First-principles data

Calculations on Tl(0001) on HfO2(100) (polar orthorhombic hafnia structure) with r²SCAN+rVV10 yield an interfacial distance of 2.45 Å. Calculations on the thorium dioxide (110)/iridium(001) interface with r²SCAN+rVV10 yield an interfacial distance of 2.26 Å. Calculations on TiN(001) on Al2O3(11−20) (corundum structure) with r²SCAN+rVV10 yield an interfacial distance of 2.06 Å. Calculations on the yttrium fluoride (010)/silver(001) interface with r²SCAN+rVV10 yield an interfacial distance of 2.55 Å. Calculations on the Sn-terminated strontium stannate (010)/iridium(111) interface with r²SCAN+rVV10 yield an interfacial distance of 2.09 Å. Calculations on the molybdenum disilicide (001)/niobium(110) interface with r²SCAN+rVV10 yield an interfacial distance of 1.92 Å. With r²SCAN+rVV10, we obtain for the tin dioxide (100)/antimony(0001) interface an interfacial distance of 2.33 Å. Calculations on the YLF(112)/palladium(111) interface with r²SCAN+rVV10 yield an interfacial distance of 2.17 Å. With r²SCAN+rVV10, we obtain for the beryllium aluminate (100)/rhenium(0001) interface an interfacial distance of 2.08 Å. Calculations on the thorium dioxide (110)/CuPd(110) interface with r²SCAN+rVV10 yield an interfacial distance of 2.30 Å. Calculations on the MoSi-terminated trimolybdenum silicide (001)/titanium(0001) interface with r²SCAN+rVV10 yield an interfacial distance of 2.09 Å. With r²SCAN+rVV10, we obtain for Sr(111) on HfO2(111) (baddeleyite structure) an interfacial distance of 1.78 Å. Calculations on the nickel germanide (011)/vanadium(110) interface with r²SCAN+rVV10 yield an interfacial distance of 1.79 Å. With r²SCAN+rVV10, we obtain for the magnesium oxide (110)/hafnium(0001) interface an interfacial distance of 2.28 Å. With r²SCAN+rVV10, we obtain for the baddeleyite-structured hafnium oxide (−111)/cadmium(0001) interface an interfacial distance of 2.46 Å. With r²SCAN+rVV10, we obtain for the lanthanum oxyorthosilicate (−101)/copper(111) interface an interfacial distance of 1.98 Å. Calculations on Pt(001) on HfO2(100) (polar orthorhombic hafnia structure) with r²SCAN+rVV10 yield an interfacial distance of 1.71 Å. Calculations on the gallium nitride (10−10)/tantalum(110) interface with r²SCAN+rVV10 yield an interfacial distance of 2.05 Å. Calculations on the palladium silicide (10−11)/ruthenium aluminide (110) interface with r²SCAN+rVV10 yield an interfacial distance of 1.81 Å. Calculations on the corundum-structured alumina(0001)/rhodium(111) interface with r²SCAN+rVV10 yield an interfacial distance of 2.17 Å. Calculations on the bixbyite-structured indium oxide (110)/aluminum(111) interface with r²SCAN+rVV10 yield an interfacial distance of 1.85 Å. Calculations on the potassium chloride (110)/iridium(001) interface with r²SCAN+rVV10 yield an interfacial distance of 2.51 Å. Calculations on the α-silicon nitride-structured silicon nitride (10−10)/molybdenum(110) interface with r²SCAN+rVV10 yield an interfacial distance of 1.82 Å. Calculations on Ir(001) on Ta3N5(011) (pseudobrookite structure) with r²SCAN+rVV10 yield an interfacial distance of 1.01 Å.